Task: estimate the PET-OMat-S (machine-learned potential) result for Ti2Ag3 (Cmcm).
Answer: mean atomic volume 17 A^3/atom

Q: What does PET-OMat-S (machine-learned potential) give for Hf2Cu2SnSiAs2 (P-4m2, #115) (remark: without LO-TO splitting)?
A: The highest optical phonon frequency at Γ is 293 cm⁻¹.